Computed values

When Ga$_3$Te (#166) is calculated with PBEsol, the K$_0$ is 50 GPa.
When ordered SnTe$_{0.5}$S$_{0.5}$ (#11) is calculated with r2SCAN+rVV10, the K$_0$ is 29 GPa.
When Na$_2$BaSi$_2$O$_6$ (#4) is calculated with r2SCAN, the K$_0$ is 62 GPa.
When RuSb (Pnma) is calculated with r2SCAN+rVV10, the K$_0$ is 165 GPa.
We ran r2SCAN+U on NiTi2O2(PO4)2 (P21/c) and found that its K$_0$ is 114 GPa.
When CaTi2N3 (P-3m1) is calculated with r2SCAN, the K$_0$ is 222 GPa.
When ilmenite NaBiO$_3$ (#148) is calculated with r2SCAN+U, the K$_0$ is 68 GPa.
We ran PBEsol on Mg$_3$Pd$_4$Bi (#166) and found that its K$_0$ is 107 GPa.
We ran r2SCAN on Ti$_4$WIr$_3$ (#139) and found that its K$_0$ is 235 GPa.
We ran PBEsol on SrBi$_2$Te$_4$ (#166) and found that its K$_0$ is 33 GPa.
We ran r2SCAN on Pd$_6$Ag$_2$S (#225) and found that its K$_0$ is 145 GPa.
When Pr2BiN (P4/nmm) is calculated with r2SCAN+rVV10, the K$_0$ is 67 GPa.
When Mg$_2$CdBi$_2$ (#156) is calculated with r2SCAN+rVV10, the K$_0$ is 43 GPa.
We ran r2SCAN on Ca$_3$Ti$_2$O$_7$ (#139) and found that its K$_0$ is 167 GPa.
When Pd$_4$BiAs$_3$ (#44) is calculated with r2SCAN+rVV10, the K$_0$ is 129 GPa.
When Ta$_2$Si (#62) is calculated with r2SCAN+rVV10, the K$_0$ is 225 GPa.
When SrCaFeTaO$_6$ (#4) is calculated with r2SCAN, the K$_0$ is 172 GPa.
We ran r2SCAN+rVV10 on CaNi2Ge2 (I4/mmm) and found that its K$_0$ is 101 GPa.
When Sn$_3$Se$_4$ (#55) is calculated with r2SCAN, the K$_0$ is 14 GPa.
When sulvanite-type Cu$_3$TaSe$_4$ is calculated with r2SCAN, the K$_0$ is 38 GPa.
We ran r2SCAN on HfMn$_6$Ge$_6$ (#191) and found that its K$_0$ is 147 GPa.
When Ag$_2$AuF (#160) is calculated with r2SCAN, the K$_0$ is 112 GPa.
We ran r2SCAN on MgSO$_3$ (#148) and found that its K$_0$ is 79 GPa.
When Zr$_3$Co$_4$Ge$_2$Si$_2$ (#71) is calculated with PBEsol, the K$_0$ is 187 GPa.
When KBaBP2O8 (Cc) is calculated with r2SCAN, the K$_0$ is 68 GPa.
When Y$_2$CTe (#166) is calculated with r2SCAN, the K$_0$ is 91 GPa.
When As4Se3 (Pnma) is calculated with r2SCAN, the K$_0$ is 6 GPa.
We ran r2SCAN+rVV10 on CuHg$_2$AlS$_4$ (#121) and found that its K$_0$ is 74 GPa.
When Ge$_2$Sb$_2$Se$_5$ (#164) is calculated with r2SCAN+rVV10, the K$_0$ is 41 GPa.
We ran r2SCAN on K$_2$Mg$_2$Si$_2$O$_7$ (#162) and found that its K$_0$ is 122 GPa.
We ran r2SCAN on Sr$_5$Cr$_5$O$_{14}$ (#166) and found that its K$_0$ is 131 GPa.
When 3R-CaGe$_2$ is calculated with r2SCAN, the K$_0$ is 57 GPa.